At the ωB97X-D3(BJ) level, the protolytic ligand substitution of PtF$_6$(g) with HN(CH$_3$)$_2$(g) that produces Pt(N(CH$_3$)$_2$)F$_5$(g) and releases HF(g) (remark: spin-contaminated; a species has a lower, rearranged form) shows a Pt-N distance (new bond in the first product) of 1.91 Å, a Pt-N Mayer bond order (new bond in the first product) of 0.96 and a Hirshfeld charge on the Pt in the first product of 0.86 e.